Simulation summary

At the LAK on r2SCAN geometries level, an O atom (neighbours Ga at 1.83 Å (which has 3 O), Zn at 1.93 Å (4 O), Ga at 1.95 Å (6 O); 2.91 Å from the defect) at an O vacancy holding one H (charge 0; as H on metal; the missing O was bonded to 3 Ga; nearest metals Ga at 1.9 Å, Ga at 1.9 Å, Ga at 2.0 Å, Ga at 3.6 Å and Zn at 3.7 Å) in amorphous Ga-Zn oxide (Ga:Zn = 5:1) (remark: not checked against measurements; a learned potential made the glass; this form is never the stable one in HSE06) shows an isotropic ¹⁷O hyperfine coupling of -111 MHz, a principal ¹⁷O hyperfine value (smallest in size) of -86.0 MHz, a principal ¹⁷O hyperfine value (middle in size) of -87.0 MHz and a principal ¹⁷O hyperfine value (largest in size) of -159 MHz.
At the r²SCAN level, an O atom (neighbours Ga at 1.82 Å (which has 3 O), Zn at 1.93 Å (4 O), Zn at 1.93 Å (4 O); 2.76 Å from the defect) at an O vacancy (charge +1; the missing O was bonded to 1 In, 1 Ga and 1 Zn; nearest metals Ga at 1.7 Å, In at 2.3 Å, Zn at 2.4 Å, In at 2.9 Å and Zn at 3.2 Å) in amorphous In-Ga-Zn-O (In:Ga:Zn = 4:2:3) (remark: not checked against measurements; a learned potential made the glass; it may ionize in a larger cell; this form is never the stable one in HSE06) shows an isotropic ¹⁷O hyperfine coupling of -64.7 MHz, a principal ¹⁷O hyperfine value (smallest in size) of -55.5 MHz, a principal ¹⁷O hyperfine value (middle in size) of -55.8 MHz and a principal ¹⁷O hyperfine value (largest in size) of -82.9 MHz.
According to HSE06 on r2SCAN geometries, an O atom (neighbours Zn at 1.94 Å (which has 4 O), Zn at 2.05 Å (4 O), In at 2.19 Å (6 O), Zn at 2.22 Å (5 O); 2.35 Å from the defect) at interstitial H (charge 0; as H on metal; nearest metals Zn at 1.8 Å, Zn at 2.1 Å, In at 2.6 Å, Zn at 2.8 Å and In at 3.1 Å) in amorphous InGaZnO4 (cooled at 3 K/ps) (remark: a learned potential made the glass; the structure isn't a minimum in HSE06; this form is never the stable one in HSE06) has an isotropic ¹⁷O hyperfine coupling of -17.7 MHz, a principal ¹⁷O hyperfine value (smallest in size) of 0.2 MHz, a principal ¹⁷O hyperfine value (middle in size) of 0.5 MHz and a principal ¹⁷O hyperfine value (largest in size) of -53.7 MHz.
At the r²SCAN level, an O atom (neighbours Ga at 1.83 Å (which has 3 O), Zn at 2.00 Å (4 O), Zn at 2.07 Å (4 O), Ga at 2.13 Å (5 O); 2.98 Å from the defect) at an O vacancy (charge +1; the missing O was bonded to 2 Ga and 1 Zn; nearest metals Ga at 1.7 Å, Ga at 1.7 Å, Zn at 2.2 Å, Zn at 2.7 Å and Zn at 3.6 Å) in non-crystalline Ga-Zn oxide of metal composition Ga:Zn = 1:2 (remark: not checked against measurements; a learned potential made the glass; this form is never the stable one in HSE06) shows an isotropic ¹⁷O hyperfine coupling of -27.8 MHz, a principal ¹⁷O hyperfine value (smallest in size) of -13.2 MHz, a principal ¹⁷O hyperfine value (middle in size) of -13.6 MHz and a principal ¹⁷O hyperfine value (largest in size) of -56.7 MHz.
According to LAK on r2SCAN geometries, an O atom (neighbours Ga at 1.86 Å (which has 4 O), Ga at 1.88 Å (3 O), In at 2.27 Å (6 O); 3.26 Å from the defect) at an O vacancy (charge +1; the missing O was bonded to 2 Ga and 1 Zn; nearest metals Ga at 1.8 Å, Zn at 2.1 Å, Ga at 2.2 Å, Zn at 2.8 Å and Ga at 3.2 Å) in amorphous In-Ga-Zn-O (In:Ga:Zn = 2:3:1) (remark: not checked against measurements; a learned potential made the glass; it may ionize in a larger cell; this form is never the stable one in HSE06) has an isotropic ¹⁷O hyperfine coupling of -66.8 MHz, a principal ¹⁷O hyperfine value (smallest in size) of -56.8 MHz, a principal ¹⁷O hyperfine value (middle in size) of -57.2 MHz and a principal ¹⁷O hyperfine value (largest in size) of -86.3 MHz.
According to HSE06 on r2SCAN geometries, an O atom (neighbours Ga at 1.86 Å (which has 4 O), Zn at 2.00 Å (4 O), In at 2.23 Å (5 O); H at 2.20 Å; 2.2 Å from the defect) at interstitial H (charge 0; as H on metal; nearest metals Zn at 1.7 Å, Zn at 1.9 Å, In at 2.7 Å, Ga at 3.1 Å and In at 3.3 Å) in amorphous In-Ga-Zn oxide (In:Ga:Zn = 3:1:2) (remark: a learned potential made the glass; the structure isn't a minimum in HSE06; this form is never the stable one in HSE06) has an isotropic ¹⁷O hyperfine coupling of -70.0 MHz, a principal ¹⁷O hyperfine value (smallest in size) of -36.0 MHz, a principal ¹⁷O hyperfine value (middle in size) of -37.0 MHz and a principal ¹⁷O hyperfine value (largest in size) of -137 MHz.
At the LAK on r2SCAN geometries level, an O atom (neighbours Ga at 1.92 Å (which has 5 O), In at 2.12 Å (6 O), In at 2.12 Å (4 O); 4.43 Å from the defect) at an O vacancy holding one H (charge 0; as H on metal; the missing O was bonded to 1 In and 2 Ga; nearest metals Ga at 1.6 Å, Ga at 1.7 Å, In at 2.9 Å, Ga at 3.1 Å and Ga at 3.2 Å) in amorphous In-Ga oxide (In:Ga = 1:2) (remark: not checked against measurements; a learned potential made the glass; this form is never the stable one in HSE06) shows an isotropic ¹⁷O hyperfine coupling of -49.3 MHz, a principal ¹⁷O hyperfine value (smallest in size) of -38.7 MHz, a principal ¹⁷O hyperfine value (middle in size) of -39.0 MHz and a principal ¹⁷O hyperfine value (largest in size) of -70.4 MHz.
According to LAK on r2SCAN geometries, an O atom (neighbours Ga at 1.90 Å (which has 3 O), Zn at 1.93 Å (4 O), Zn at 1.99 Å (4 O), Zn at 2.28 Å (5 O); 2.73 Å from the defect) at an O vacancy (charge +1; the missing O was bonded to 2 Ga and 1 Zn; nearest metals Ga at 1.8 Å, Zn at 2.2 Å, Ga at 2.3 Å, Zn at 3.1 Å and Ga at 3.1 Å) in amorphous In-Ga-Zn-O (In:Ga:Zn = 1:3:6) (remark: not checked against measurements; a learned potential made the glass; it may ionize in a larger cell; this form is never the stable one in HSE06) has an isotropic ¹⁷O hyperfine coupling of -78.0 MHz, a principal ¹⁷O hyperfine value (smallest in size) of -67.0 MHz, a principal ¹⁷O hyperfine value (middle in size) of -67.0 MHz and a principal ¹⁷O hyperfine value (largest in size) of -100 MHz.